orthorhombic Rb4Pd2PoSe2S in Pmm2, no. 25, wavelength: 589
functional: HSE06 with independent particles
electronic permittivity by independent particles on HSE06's bands: 6.29

rhombohedral CoBe8Ga in R-3m, no. 166
functional: DFT (r2SCAN)
volume: 8.8 Å³ per atom

monoclinic Cs3Ag2 in C2/m, no. 12
functional: DFT (PBEsol)
bulk modulus: 6 GPa

orthorhombic hafnium carbodiimide in Pnnm, no. 58
functional: hybrid DFT (HSE06)
computed band gap: 3.45 eV

tetragonal Ba2ZnN2 in I4/mmm, no. 139, temperature: 600, bands: hse06, carriers: holes, doping: 19
functional: AMSET without the carriers' screening of phonons (r2SCAN's bands fitted to HSE06's, with spin-orbit coupling)
mobility of holes at 600 K by AMSET: 4 cm²/(V s)
mobility of holes at 600 K by AMSET along the second-best axis: 5 cm²/(V s)
share of polar phonons in the pure crystal's scattering of holes at 600 K: 97 %
rate at which polar phonons scatter holes in the pure crystal at 600 K: 442.4 per ps
mobility with 10¹⁹ holes per cm³ at 600 K by AMSET: 4 cm²/(V s)
conductivity with 10¹⁹ holes per cm³ at 600 K by AMSET: 6 S/cm

hexagonal Ca3Mg6SnGeSi3 in P63, no. 173, (11-20) face
functional: DFT (r2SCAN)
surface energy: 0.86 J/m²

orthorhombic InAl3N4 in Pmn21, no. 31
functional: hybrid DFT (HSE06)
volume: 11.5 Å³ per atom

rhombohedral Na9RhSi6O18 in R3, no. 146
functional: hybrid DFT (HSE06)
computed least direct gap: 2.50 eV
computed band gap with spin-orbit coupling: 2.51 eV

orthorhombic ScAlB4 in Cmmm, no. 65
functional: DFT (r2SCAN)
formation energy: -0.53 eV per atom

orthorhombic YHfOF5 in Pmc21, no. 26
functional: DD-r2SCANH with spin-orbit coupling
excess of the least direct gap over the band gap by DD-r2SCANH: 0.04 eV

TiTaV2O5N in P1
functional: r2SCAN+U
volume: 11.0 Å³ per atom

trigonal In2Te in P-3m1, no. 164, (10-10) face
functional: r2SCAN+rVV10
work function: 3.88 eV

orthorhombic AgAsSe in Pnma, no. 62
functional: DFT (r2SCAN)
bulk modulus: 48 GPa

tetragonal ScTe4 in P4/mcc, no. 124, (210) face
functional: r2SCAN+rVV10
work function: 4.87 eV

HgZn2Te2I2 in P-4m2
functional: r2SCAN+rVV10
net magnetic moment: 0.00 μB per atom

tetragonal FeIr8 in I4/mmm, no. 139, (100) face
functional: DFT (r2SCAN)
surface energy: 2.91 J/m²